Q: What does RPBE give for an isolated Nb adatom at a close-packed step edge of Pt(100) (remark: the adatom is metastable, as it's lower once it enters or rearranges the surface)?
A: The energy at the step's foot relative to the terrace is -0.356 eV.

Q: What does r2SCAN+rVV10//rev-vdW-DF2 give for the sublimation 1/2 Fe2(hmds)2(NHtBu)2(s) → FeC10H28N2Si2(g) (molecular crystal, space group P21/c, 2 formula units per primitive cell, an ordered model of a disordered crystal) (remark: the same calculation in rev-vdW-DF2 missed its lab check on differences between like compounds; the crystal's bond lengths may be wrong, to judge by measurements)?
A: The static sublimation energy (no vibrations) is 206.5 kJ/mol and the sublimation enthalpy at 298 K (estimated as the static energy minus 2RT) is 201.6 kJ/mol.

Task: estimate the ωB97X-D3(BJ) result for gaseous SbMe2(OSiMe3) (name: dimethyl(trimethylsiloxo)antimony).
Answer: Hirshfeld charge on the Sb atom 0.40 e, Hirshfeld charge on each methyl ligand -0.07 e and Hirshfeld charge on the trimethylsiloxo ligand -0.25 e

Task: estimate the LAK on r2SCAN geometries result for bulk BP (F-43m) in which S substitutes for 3.12% of the P (N_S = 1.3×10²¹ cm⁻³) (periodic array of neutral dopants, at the undoped r2SCAN lattice, no spin-orbit coupling) (remark: not checked against measurements).
Answer: shift of the valence band edge on doping (aligned at the host's cores) -0.082 eV, spectral weight kept by the valence band edge 99 %, share of the valence band edge on S 1.1 %, shift of the conduction band edge on doping (aligned at the host's cores) -0.096 eV, spectral weight kept by the conduction band edge 97 % and share of the conduction band edge on S 4.7 %

Task: estimate the optB88-vdW//rev-vdW-DF2 result for the SiH2I2* → SiHI2* + H* step on Si-terminated TaSi2(10-12) at a N(CH3)2 precoverage of 3.9 nm⁻² (1.53 nm² cell) (remark: the same calculation in rev-vdW-DF2 missed its lab check on clean surfaces' barriers; the layer rearranges into a higher form than its reference, and a lower one may exist; the barrier may be far too high, as the top wasn't joined to the reactant; any barrier to entering the layer is left out; no saddle, as the path falls straight to the products).
Answer: energy of the proposed path's top relative to the gas-phase reactant 0.25 eV

Q: What does HSE06 on r2SCAN geometries give for an O atom (bonded to 2 In and 1 Ga; 2.67 Å from the defect) at an O vacancy (charge 0; the missing O was bonded to 2 In and 2 Ga; nearest metals Ga at 1.6 Å, Ga at 1.7 Å, In at 2.6 Å, In at 2.8 Å and Ga at 3.4 Å) in amorphous In-Ga oxide (In:Ga = 2:1) (remark: such values missed their lab check; a learned potential made the glass; includes a lasting rearrangement of the glass)?
A: The quadrupole coupling C_Q of ¹⁷O is 5.15 MHz.

Q: What does rev-vdW-DF2 give for the H2* + I* → HI* + H* step on the Si-terminated (110) facet of Mo5Si3 (remark: not checked against measurements)?
A: The reaction energy (each species adsorbed separately) is 0.98 eV.

Q: What does rev-vdW-DF2 give for the reaction SiF3CH3* → SiF2CH3* + F* on Mo/Si-terminated tetragonal MoSi2(110) (remark: not checked against measurements)?
A: The reaction energy (each species adsorbed separately) is -0.06 eV.

Task: estimate the DFT-r2SCAN result for a vacant Se site at the Zn-core 30° Shockley partial dislocation in cubic ZnSe (F-43m) (Burgers vector 1/6⟨112⟩, line along ⟨110⟩, glide plane (111), core structure: glide set, unreconstructed, one defect per 16.0 Å of line) (remark: this method missed its lab check in Si).
Answer: binding energy to the dislocation (positive if they attract, Fermi level 0.57 eV above the valence band) -0.10 eV and binding energy to the dislocation (positive if they attract, Fermi level 1.56 eV above the valence band) 1.62 eV

Q: What does RPBE//r2SCAN+rVV10 give for the reaction Pb* + 2 F* + 2 HNMe2(g) → Pb vacancy + Pb(NMe2)2(g) + 2 HF(g) at a top Pb atom (originally bonded to 7 F) on β-phase PbF2(111) (1.35 nm² cell) (remark: r2SCAN+rVV10 missed its lab check on which materials etch; may include a rearrangement of the surface; the vacancy's form may be peculiar to r2SCAN+rVV10)?
A: The overall reaction energy per atom removed is 4.91 eV.

Task: estimate the optB86b-vdW on r2SCAN geometries result for Cr migration by the vacancy mechanism in NiAl (Pm-3m) (on Al's site, paired with a vacancy of Al, rich limits set by the pure elements or spontaneous vacancies, ignoring other compounds) (remark: the same calculation in r2SCAN missed its lab check; diffusion in real samples may be far faster).
Answer: activation energy of diffusion with equilibrium vacancies (Ni-rich) 2.96 eV and activation energy of diffusion with equilibrium vacancies (Al-rich) 4.03 eV

Q: What does DFT-PBEsol give for the band of the Si-N stretch of NH2 bonded to Si (4 modes per cell) on (2×1)-reconstructed Si(100) surface with each dimer capped by one NH2 and one H and all NH2 on the same side of the row (1.2 nm² cell) (remark: not checked against measurements; rough, from few k-points)?
A: The infrared intensity (per cell, summed over both in-plane directions) is 120 km/mol.

Q: What does HSE06 on r2SCAN geometries give for an O atom (bonded to 2 In and 2 Ga; 2.80 Å from the defect) at an O vacancy (charge +2; the missing O was bonded to 2 In and 1 Ga; nearest metals Ga at 2.0 Å, In at 2.1 Å, In at 2.5 Å, In at 3.0 Å and In at 3.2 Å) in a-In-Ga-O (cation ratio In:Ga = 1:2) (remark: such values missed their lab check; a learned potential made the glass)?
A: The quadrupole coupling C_Q of ¹⁷O is -2.43 MHz.

Q: What does HSE06 on r2SCAN geometries give for In on Ga's site at the perfect basal screw dislocation in GaN (P63mc) (Burgers vector 1/3⟨11-20⟩, line along ⟨11-20⟩, core structure: shuffle set, in the middle of a six-membered ring, one defect per 12.7 Å of line) (remark: the same calculation in r2SCAN missed its lab check in Si)?
A: The binding energy to the dislocation (positive if they attract, Fermi level 0.16 eV above the valence band) is 0.78 eV and the binding energy to the dislocation (positive if they attract, Fermi level 2.98 eV above the valence band) is 0.78 eV.

Task: estimate the LAK with a full core hole on r2SCAN geometries result for an O atom (of a hydroxyl; neighbours Ga at 1.88 Å (which has 4 O), Ga at 1.92 Å (5 O); H at 0.981 Å; 0.98 Å from the defect) at interstitial H (charge +1; as a hydroxyl; nearest metals Ga at 2.4 Å, Ga at 2.6 Å, Ga at 2.8 Å, In at 3.1 Å and Zn at 3.1 Å) in amorphous In-Ga-Zn oxide (In:Ga:Zn = 2:1:1) (1 eV broadening, energy scale calibrated to ZnO's measured peak) (remark: not checked against measurements; a learned potential made the glass).
Answer: peak cross-section of the O K-edge absorption (1st of 2 peaks) 1.57 Mb and peak cross-section of the O K-edge absorption (2nd of 2 peaks) 0.67 Mb

Q: What does r2SCAN+rVV10 give for a Ru_Cd center in CdTe?
A: The distance from the Ru atom to its nearest neighbour, Te (charge -1) is 2.67 Å and the displacement of the Ru atom from the lattice site (charge -1) is 0.06 Å.